We ran PBEsol ΔSCF on r²SCAN+rVV10 geometries on an N atom (bonded to 2 C and Zr) of intact adsorbed Zr(NMe2)4 on bare (0001) face of beta-Si3N4 (coverage 0.67 per nm²) (remark: not checked against measurements; the surface is metastable, as it has a lower form; partly dissociated, with a bond stretched by over 18%) and found that its change in N 1s binding energy from that of N bonded to 2 C and Zr in tetrakis(dimethylamino)zirconium vapour is 0.58 eV.
When the Hf–Ge complex (Hf_Al–Ge_Al) in wurtzite aluminum nitride (P63mc) (charge -2, atom: N with 3 Al at 1.78 to 1.95 Å and 1 Hf at 2.01 Å, 2.0 Å from the defect) is calculated with PBEsol ΔSCF on r²SCAN geometries (remark: such values missed their lab check), the N 1s core-level binding energy shift from the defect-free crystal is -2.39 eV.
We ran PBEsol ΔSCF on r²SCAN+rVV10 geometries on an N atom (in C8H24N4Ta; bonded to 2 C and Ta; N-C 1.45 Å, N-Ta 1.97 Å; one of 3 alike) of the adsorbed product of the step Ge-H* + Ta(NMe2)5 → Ge-Ta(NMe2)4* + HNMe2 on 2×1-reconstructed Ge(100) slab with both atoms of every dimer singly H-terminated (coverage 0.78 per nm²) (remark: not checked against measurements; the product may have lower forms) and found that its ΔBE(N 1s) referenced to N with 2 C neighbors and one Ta neighbor in gaseous Ta(NMe2)5, 5-atom average is 0.36 eV.
When an N atom (bonded to 2 N, and to Hf of the surface) of intact adsorbed benzotriazole on bare monoclinic HfO2(-111) (coverage 0.76 per nm²) is calculated with r²SCAN ΔSCF on r²SCAN+rVV10 geometries (remark: not checked against measurements; at best metastable, as a reacted form is lower; less sure, as electrons probably drifted into a level that the hole pulls down), the core-level N 1s binding-energy shift (relative to N bonded to 2 N in gaseous benzotriazole) is 0.90 eV and the final-state (screening) part of the N 1s shift (relative to N bonded to 2 N in gaseous benzotriazole) is -1.48 eV.
We ran r²SCAN ΔSCF on r²SCAN+rVV10 geometries on an N atom (bonded to 2 C and Zr; N-C 1.45 Å, N-Zr 2.11 Å) of intact adsorbed ZrCp(NMe2)3 on Ir(111), with a quarter layer of O in fcc hollows (2×2) (coverage 0.98 per nm²) (remark: not checked against measurements; the hole is probably overscreened in this small cell; a charge-transfer final state, so the main line may lie higher) and found that its core-level N 1s binding-energy shift (relative to N bonded to 2 C and Zr in gaseous ZrCp(NMe2)3, a mean over 3 such atoms, after adding the adsorbate-free surface's work function) is 0.15 eV and its final-state (screening) part of the N 1s shift (relative to N bonded to 2 C and Zr in gaseous ZrCp(NMe2)3, a mean over 3 such atoms, after adding the adsorbate-free surface's work function) is -1.41 eV.
When an N atom (bonded to C and N, and to 2 W of the surface) of intact adsorbed benzotriazole on W(110) (clean surface) (coverage 0.88 per nm²) is calculated with r²SCAN ΔSCF on r²SCAN+rVV10 geometries (remark: not checked against measurements), the core-level N 1s binding-energy shift (relative to N bonded to N and C in gaseous benzotriazole, after adding the adsorbate-free surface's work function) is -0.69 eV, the initial-state part of the N 1s shift (relative to N bonded to N and C in gaseous benzotriazole, after adding the adsorbate-free surface's work function) is 2.73 eV and the final-state (screening) part of the N 1s shift (relative to N bonded to N and C in gaseous benzotriazole, after adding the adsorbate-free surface's work function) is -3.42 eV.
When an N atom (bonded to 3 Si at 1.65 to 1.78 Å; 2.8 Å from the defect's centre; 3.7 Å into the amorphous Si3N4 from the other interface) at an N vacancy (charge +1; 4.3 Å into the amorphous Si3N4 from the interface) in a stack of Si3N4 on Si(001) is calculated with r²SCAN ΔSCF on HSE06 geometries (remark: atoms' shifts narrowly missed their lab check; one small model of the interface), the N 1s core-level shift with respect to the mean binding energy in the interior of a-Si3N4 without the defect is 1.43 eV.